Within SevenNet-0 (machine-learned potential), CaB4O7 [Cmcm] is found to have an enthalpy of formation of -2.61 eV atom⁻¹. Measurements on CaB4O7 (P21/c) find a formation enthalpy of -798.3 kcal/mol, or -2.885 eV/atom (298 K, crystalline). Within mBEEF, Y3In3Si [Imm2] (remark: doubtful: it includes the strain energy of another functional's geometry) is found to have an enthalpy of formation of -0.56 eV atom⁻¹. Li2HgSnSSe3 [Cm] was studied in rev-vdW-DF2 (remark: doubtful: it includes the strain energy of another functional's geometry), where its enthalpy of formation equals -0.71 eV atom⁻¹. Within r²SCAN+D3(BJ), C10H6P4O4 [Fmmm] is found to have an enthalpy of formation of -0.19 eV atom⁻¹. C4H12Br4FeP [F-43m] was studied in r²SCAN+D3(BJ), where its enthalpy of formation equals -0.47 eV atom⁻¹. CaLaIr4As4 [P4/mmm] was studied in r²SCAN, where its enthalpy of formation equals -0.72 eV atom⁻¹. Within GGA-PBEsol, ZnWO4 [I4_1/a] is found to have an enthalpy of formation of -1.86 eV atom⁻¹. As measured, ZnWO4 (P2/c) has a formation enthalpy of -1235 kJ/mol (298 K). Within BLYP, Ni3Tl2SeS [R3m] (remark: doubtful: it includes the strain energy of another functional's geometry) is found to have an enthalpy of formation of -0.05 eV atom⁻¹. CoPtNi2Cu4 [I4mm] was studied in PET-OMat-S (machine-learned potential), where its enthalpy of formation equals 0.04 eV atom⁻¹. Within GGA-PBEsol, Rh3Ir [P6_3/mmc] (remark: doubtful) is found to have an enthalpy of formation of 0.03 eV atom⁻¹. Within r²SCAN+rVV10, SrTaH7 [P21/m] (remark: doubtful: it includes the strain energy of another functional's geometry) is found to have an enthalpy of formation of -0.24 eV atom⁻¹. BaCuO2 [P4/nmm] was studied in LDA (remark: doubtful: it includes the strain energy of another functional's geometry), where its enthalpy of formation equals -1.83 eV atom⁻¹.